Simulation summary

ReOF₅ [P1̄, No. 2], scheme: MBD-FI, parts: molecules by PBE+MBD-FI -> average atomic volume at the PBE+MBD-FI level of theory 16.02 Å³ per atom, lattice energy E_latt (PBE+MBD-FI) 38.5 kJ/mol
Hf2BrCl5 [Amm2], scheme: MBD-FI, parts: chains by PBE+MBD-FI -> average atomic volume at the PBE+MBD-FI level of theory 27.84 Å³ per atom, binding energy of chains in PBE+MBD-FI 99 meV/Å